## BiFeO3 [C2/c], at 300 K
r2SCAN+U results
median mean free path of heat-carrying phonons: 6.7 nm
median phonon group velocity (heat-carrying modes): 2.0 km/s
median lifetime of heat-carrying phonons: 4.4 ps